ordered Sn0.5Ge0.5F3 (space group No. 140) (no spin) was studied in r²SCAN0, where its volume per atom equals 17.8 A^3/atom.